When NaLiPd6 [C2/m] (under +2% of biaxial strain in the (001) plane ({101} on the underlying tetragonal axes)) is calculated with optB88-vdW, the density of electronic states g(E) within roughly 0.4 eV on either side of the Fermi level is 0.969 states/eV per atom.